HSE06-D3(BJ)//r2SCAN+rVV10 gives the etch step *OH + *OH → *O + H2O(g) (H2O forming from OH and a neighbouring OH; once the site has reacted with 2 HF) on clean rutile-type GeO2(110) (1.07 nm² supercell) (remark: not checked against measurements; sensitive to the slab's thickness; the initial surface may have a lower form) a rxn energy (to sep. products) of 3.23 eV and a ΔE (adsorbed products, before desorption) of 1.39 eV.
RPBE//rev-vdW-DF2 gives hydrogen loss from adsorbed CH3OH (CH3OH* → CH2OH* + H*) on the Rh(211) slab carrying 1.7 preadsorbed C5H4Me groups per nm² (1.78 nm² surface supercell) (remark: not checked against measurements; the layer has a lower arrangement that the search missed) a reaction energy relative to isolated adsorbed species, without coadsorbate interactions of -0.11 eV.
rev-vdW-DF2 gives the reaction Al(CH3CH(CH2)CH3)(MeCp)* → Al(CH3CH(CH2)CH3)* + (MeCp)* on Al-terminated D023-ZrAl3(110) (remark: this method puts whole depositions too far uphill) a reaction energy relative to isolated adsorbed species, without coadsorbate interactions of -0.24 eV.
r2SCAN on r2SCAN+rVV10 geometries predicts that the reaction La-O + H2 → La-H + H-O of one molecule with one La-O bond in vitreous La2O3 (one typical site: 2.86 Å bond, attacked La with 8 O neighbors, leaving O with 4 La neighbors, angles to the bond 92°, 93° and 159°) (remark: the same calculation in r2SCAN+rVV10 missed its lab check on reaction energies; a learned potential made the glass; other bonds change too; the search is unsure in glasses with a metal; the molecule falls apart with no barrier) has a reaction energy relative to the gas-phase molecule and the pristine glass (negative = exothermic) of 0.55 eV.
optB88-vdW//rev-vdW-DF2 gives the reaction Mo(NH3)Cp2* → Mo(NH3)(Cp)* + (Cp)* on Mo/N-terminated β-Mo2N(001) (remark: this method puts whole depositions too far uphill; an adsorbate's ring lies on the surface, and has nearly left its metal) a reaction energy relative to isolated adsorbed species, without coadsorbate interactions of -0.10 eV.
rev-vdW-DF2 predicts that the reaction N2H4* → 2 NH2* on Ru(0001) precovered with 3.1 Me-amd per nm² (1.59 nm² cell, Me-amd: N,N'-dimethylacetamidinate) (remark: not checked against measurements) has a reaction energy relative to isolated adsorbed species, without coadsorbate interactions of -2.04 eV.
HSE06-D3(BJ)//r2SCAN+rVV10 with a ωB97M-V cluster correction predicts that the etch step (*O)SiF(CH3)2 + HF(g) + NH3(g) → *OH + NH3(g) + SiF2(CH3)2(g) (HF breaking the last Si-O back bond, with NH3 as the proton's relay) on α-cristobalite SiO2(101) with 4.9 single silanols per nm² (1.63 nm² cell) (remark: not checked against measurements) has a ΣE(isolated products) − ΣE(isolated reactants) of 0.04 eV, a relative energy of the adsorbed product state (separated reactants = 0) of -1.08 eV and a product desorption energy (total for both gas molecules) of 1.12 eV.
r2SCAN+rVV10//rev-vdW-DF2 gives the reaction WO(C2H5)F3* → WOF3* + C2H5* on W(110) (remark: this method puts whole depositions too far uphill) a reaction energy relative to isolated adsorbed species, without coadsorbate interactions of -1.04 eV.
optB88-vdW//rev-vdW-DF2 gives the reaction HiPr-amd* → iPr-amd* + H* on Al-terminated NiAl(100) (HiPr-amd: N,N'-diisopropylacetamidine, iPr-amd: N,N'-diisopropylacetamidinate) (remark: not checked against measurements) a reaction energy relative to isolated adsorbed species, without coadsorbate interactions of -0.56 eV.
PBE0-D3(BJ) on r2SCAN+rVV10 geometries gives the reaction Si-O + H2S → Si-SH + H-O of one molecule with one Si-O bond in vitreous HfSiO4 (site-averaged over 3 representative bonds) (remark: the same calculation in r2SCAN+rVV10 missed its lab check on reaction energies; a learned potential made the glass; the search is unsure in glasses with a metal) a reaction energy relative to the gas-phase molecule and the pristine glass (negative = exothermic) of 1.24 eV.
PBE0-D3(BJ) on r2SCAN+rVV10 geometries gives the reaction Mg-O + HF → Mg-F + H-O of one molecule with one Mg-O bond in vitreous MgAl2O4 (at a representative 2.2 Å Mg–O bond, with the attacked Mg coordinated by 5 O, and the leaving O by 2 Al and 2 Mg at 90°, 95° and 106° to that bond) (remark: the same calculation in r2SCAN+rVV10 missed its lab check on reaction energies; a learned potential made the glass; other bonds change too; the search is unsure in glasses with a metal; the molecule falls apart with no barrier) a reaction energy relative to the gas-phase molecule and the pristine glass (negative = exothermic) of -0.77 eV.
r2SCAN+rVV10//rev-vdW-DF2 predicts that the reaction CHC* → CH* + C* on Sc/Si-terminated ScSi(010) (axes c < a < b) (remark: not checked against measurements) has a reaction energy relative to isolated adsorbed species, without coadsorbate interactions of 0.58 eV.
RPBE//rev-vdW-DF2 gives the reaction SiCl2I2* → SiCl2I* + I* on Ni/Si-terminated NiSi(010) (axes b < a < c) (remark: not checked against measurements) a reaction energy relative to isolated adsorbed species, without coadsorbate interactions of -1.27 eV.
HSE06-D3(BJ)//r2SCAN+rVV10 gives the reaction Ga(C2H5)3(g) + NH2* → NH(Ga(C2H5)2)* + C2H6(g) (exchange with a surface group; the two bonds swap partners) at a surface Al atom on H/AlN(0001), with the reaction site excluded from the H coverage (75% H coverage of the top-layer atoms, H bonded to a neighbouring Al, lateral cell area 1.00 nm²) (remark: not checked against measurements; the surface rearranged as it relaxed) an energy change on going from the separated reactants to the separated products of -1.43 eV, an energy change from separated reactants to products still adsorbed on the surface of -2.21 eV and a product desorption energy of 0.78 eV.
optB88-vdW//rev-vdW-DF2 gives the elementary step Al(CH3CH(CH2)CH3)3* + RuCl2(CO)3* → Al(CH3CH(CH2)CH3)3Cl* + RuCl(CO)3* on RuAl(110) with mixed Al/Ru termination (remark: this method puts whole depositions too far uphill) a reaction energy relative to isolated adsorbed species, without coadsorbate interactions of 0.02 eV.
rev-vdW-DF2 gives the loss of one H atom from adsorbed CH3C(CH)OH to the Co/Si-terminated CoSi2(110) surface, leaving CH3C(CH)O* and H* (remark: not checked against measurements) a reaction energy relative to isolated adsorbed species, without coadsorbate interactions of -0.67 eV.
rev-vdW-DF2//r2SCAN+rVV10 gives the reaction CH3* + H* → CH4(g) (recombinative desorption) at the two atoms of one dimer (Ge-CH3 and Ge-H) on Ge(001)-(2×1):Cl surface, apart from the reacting sites (surface cell area 2.56 nm²) (remark: not checked against measurements) a net reaction energy to the desorbed, separated products of 0.74 eV, a ΔE(ads. products), pre-desorption reaction energy of 0.51 eV and a product desorption energy of 0.23 eV.
RPBE//rev-vdW-DF2 gives the conversion of cyclo[C(CH3)(SiH2)CHCHCHCH]* to cyclo[C(CH3)(SiH)CHCHCHCH]* plus H* on the (210)-oriented, Si-terminated HfSi slab (axes b < c < a) (remark: not checked against measurements) a reaction energy relative to isolated adsorbed species, without coadsorbate interactions of -0.24 eV.
rev-vdW-DF2 on r2SCAN+rVV10 geometries predicts that the reaction Si-N + HBr → Si-Br + H-N of one molecule with one Si-N bond in amorphous SiBCN containing 8 atomic percent hydrogen (modeled as Si28B24N54C8H10) (cleavage of one 1.78 Å bond selected for a low-lying TS, attacked Si coordinated to 3 N and 1 C, departing N to 3 Si at 107° and 119° relative to the cleaved bond) (remark: the same calculation in r2SCAN+rVV10 missed its lab check on reaction energies; the glass is a bond-switching model; other bonds change too; this glass's gap and easiest reactions may be those of defects; the molecule splits at another bond first; the attacked bond doesn't fully break) has a reaction energy relative to the gas-phase molecule and the pristine glass (negative = exothermic) of -0.74 eV.
rev-vdW-DF2 predicts that the reaction AlH(N(CH3)2)* → Al(N(CH3)2)* + H* on Al/Cu-terminated η2-CuAl(001) (axes b < c < a) (remark: this method puts whole depositions too far uphill) has a reaction energy relative to isolated adsorbed species, without coadsorbate interactions of 0.25 eV.
RPBE//rev-vdW-DF2 predicts that Ta(CH3)3(NH)Cl2(ads) → Ta(CH3)3Cl2(ads) + NH(ads) on ε-TaN(10-11) (N termination) (remark: this method puts whole depositions too far uphill) has a reaction energy relative to isolated adsorbed species, without coadsorbate interactions of -1.29 eV.
rev-vdW-DF2 gives CH3NH2(a) → CH2NH2(a) + H(a) on the Pt(111) facet (remark: not checked against measurements) a reaction energy relative to isolated adsorbed species, without coadsorbate interactions of -0.07 eV.
optB88-vdW//rev-vdW-DF2 gives SiH3Cl* → SiH2Cl* + H* on Si-terminated IrSi(011) (b < a < c) with 19.1 Ir nm⁻² preadsorbed (1.57 nm² surface supercell) (remark: not checked against measurements; it may split as it lands; an adsorbed state may be short-lived) a reaction energy relative to isolated adsorbed species, without coadsorbate interactions of -1.94 eV.
r2SCAN+rVV10//rev-vdW-DF2 predicts that the reaction Pt(PF3)* → Pt* + PF3* on Si-terminated PtSi(011) (axes b < a < c) precovered with 10.1 Si per nm² (1.58 nm² surface supercell) (remark: this method puts whole depositions too far uphill; the surface itself rearranges) has a reaction energy relative to isolated adsorbed species, without coadsorbate interactions of 0.94 eV.